First-principles data

formula  space group  case  functional  remark  result
Al/Ir-terminated IrAl(110) with H at the transition state for inward diffusion  -  adsorbed hydrogen at 9.8 atoms per nm² (5 per cell), only the most loosely bound atom going subsurface, between its most favorable sites on the surface and at most 2.15 Å below it  rev-vdW-DF2  the saddle leads to a state with another adatom moved  maximum displacement of a substrate atom due to all H atoms in the supercell 0.32 angstrom; total strain energy of the substrate in the simulation cell, arising from all its H atoms 0.53 eV
NbSiAs  P4/nmm, tetragonal  after r2SCAN structural relaxation  r2SCAN + SOC  -  (ρ₀λ)_a, constant mean free path 49.3 ×10⁻¹⁶ Ω m²; ρ₀λ product along c (constant mean free path approximation) 64.6 ×10⁻¹⁶ Ω m²; ρλ product (constant mean free path, from the direction-averaged conductivity) 53.5 ×10⁻¹⁶ Ω m²
O vacancy in a stack of amorphous Al2O3 sandwiched between W(110) electrodes, with an excess of 6.2 O per nm²  -  site in the amorphous Al2O3 film with 3 Al bonds, 9.5 Å from the electrode's outermost plane at interface 2, 8.8×10¹³ cm⁻²  LAK  one site in one model  defect charge state q at the Fermi level of the electrode 0.00 e
product adduct of MoOCl3 and SiCl(OSiH3)3 resulting from the gas-phase reaction between MoOCl4 and Si(OSiH3)3  -  doublet; second reactant: a molecular model of an E′ centre, which is a threefold Si with an unpaired electron; surface modeled: silica  PBE0-D3(BJ)//ωB97X-D3(BJ)  not checked against measurements  enthalpy relative to the separated reactants at 298 K -335.7 kJ/mol
unmodified molybdenum (110)  -  ordered monolayer of the amine C6H7N (R-NH2 → RNH2*, R = phenyl)  rev-vdW-DF2  this kind of calculation missed its lab check  surface coverage that minimizes the energy per molecule (out of 3.58, 4.09 and 4.77) 3.58 molecules/nm²
the reaction CH3CHC* → CH2CHC* + H* on Si-terminated hexagonal MoSi2(10-11)  -  -  r2SCAN+rVV10//rev-vdW-DF2  the same calculation in rev-vdW-DF2 missed its lab check; the surface itself rearranges  activation barrier relative to the adsorbed reactant 1.47 eV
surface reaction Ti(NH)I4(ads) → Ti(HI)NI3(ads) on TiN(100) with N/Ti termination  -  -  rev-vdW-DF2  this method missed its lab check; a much lower path may exist; only an estimate, as no saddle converged  activation barrier relative to the adsorbed reactant 4.23 eV
amorphous InGaO_x (In/Ga = 3/1)  -  Ga atom (bonded to 5 O; 3.52 Å from the defect) at an O vacancy holding one H (charge +1; as H on metal; the missing O was bonded to 3 In and 1 Ga; nearest metals In at 2.0 Å, In at 2.2 Å, In at 2.3 Å, Ga at 2.9 Å and In at 3.7 Å)  HSE06 on r2SCAN geometries  such values missed their lab check; a learned potential made the glass  ⁷¹Ga quadrupole coupling C_Q (eQV_zz/h) 16.9 MHz
CsCl-type ZrOs  -  after r2SCAN structural relaxation  r2SCAN + Boltzmann transport with a constant mean free path  this method missed its lab check  295 K ordinary Hall coeff. (low field, − for electrons, + for holes) 3.40 ×10⁻¹⁰ m³/C
Al(N(CH3)2)2Cp adsorbed on Al-terminated RuAl(100)  -  -  rev-vdW-DF2  this method missed its lab check on binding energies  harmonic-oscillator adsorption free energy at 10 Pa, 200 °C -1.44 eV; harmonic-oscillator adsorption free energy at 10 Pa, 300 °C -1.08 eV; harmonic-oscillator adsorption free energy at 10 Pa, 400 °C -0.72 eV
bare AlN(10-10)  -  etch step Cl2(g) → Cl (on 1 Al and 1 N) + Cl (on 1 Al) (Cl2 breaking its Cl-Cl bond), 0.93 nm² cell  r2SCAN+rVV10  not checked against measurements; no saddle was found; the barrier from the intact adsorbed state is unknown  activation energy from the initial state 0.00 eV
(Al, Sc)-codoped ZrO2 in the antipolar Pbca structure (3.12% and 3.12% cation substitution, respectively, with compensating vacancies at 1.56% of O sites)  -  zero stress, one Zr30AlScO63 special quasirandom structure (SQS)  r2SCAN+rVV10  not checked against measurements  energy relative to the polar orthorhombic Pca2_1 phase -8.4 meV per formula unit